DFT-r2SCAN predicts that MnTe in P2_1/m, no. 11 has a Néel point of 256 K, a maximum magnon velocity v_max of 24 km s⁻¹ and a slowest magnon speed of 4.7 km s⁻¹. Experiment gives MnTe (P63/mmc) a Néel temperature of 307 K (thermopower in magnetic field).
DFT-r2SCAN predicts that Zr4Fe3Ru in P4/mmm, no. 123 (remark: With all its spins parallel, the crystal lies 14 meV per spin above this order in r2SCAN, which is far less than in the model. So its spins don't follow the model, and none of these values can be relied on) has a Néel point of 529 K, a mean-field transition temperature T_MF of 708 K, a paramagnetic Curie–Weiss temperature of 381 K and an energy span of the magnon dispersion of 383 meV.
DFT-r2SCAN gives Sc4TiZn5 in P4/mmm, no. 123 a Néel point of 73 K and a paramagnetic Curie–Weiss temperature of -84 K.
r²SCAN+U gives EuPd3 in Pm-3m, no. 221 a Néel point of 14 K, a mean-field transition temperature T_MF of 24 K, a paramagnetic Curie–Weiss temperature of 9.1 K and an energy span of the magnon dispersion of 4.1 meV.
DFT-r2SCAN predicts that TiNbZn in Fmm2, no. 42 has a Néel point of 131 K and a maximum magnon velocity v_max of 13 km s⁻¹.
DFT-r2SCAN gives Y2FeAl4Ge2 in I4/mmm, no. 139 a Néel point of 257 K and a maximum magnon velocity v_max of 160 km s⁻¹.
DFT-r2SCAN gives NiRhIrPt in P4mm a Néel point of 129 K, a mean-field transition temperature T_MF of 157 K, a paramagnetic Curie–Weiss temperature of 9.7 K and an energy span of the magnon dispersion of 202 meV.
DFT-r2SCAN predicts that Sc2FePt3Si4 in P-4m2 has a Néel point of 273 K and a slowest magnon speed of 38 km s⁻¹.